Computed values

Within HSE, TaAs2 [C2/m] (remark: doubtful: the gap is so narrow that the bands may be crossed or inverted) is found to have a calculated smallest direct gap of 0.490 eV.